DFT results

compound  case  method  remark  EB(Cu 2p3/2) (EF = 0, calibrated to one experimental line) [eV]  XPS chemical shift of Cu 2p3/2 from the substrate component [eV]  initial-state part of BE(Cu 2p3/2) − BE(substrate Cu 2p3/2) [eV]  final-state contribution to the Cu 2p3/2 core-level shift relative to the substrate peak [eV]
bare Cu(111)  surface Cu atom (bonded to 9 Cu, and to Cl of the adsorbate; 0.1 Å above the adsorbate-free surface's top heavy atom; one of 2 alike) beside intact adsorbed MoO2Cl2, coverage 1.14 per nm²  r2SCAN ΔSCF on r2SCAN+rVV10 geometries  its lab check passed, but had no case like this; partly dissociated, with a bond stretched by over 18%; at best metastable, as a reacted form is lower  932.55  -0.25  -0.38  0.13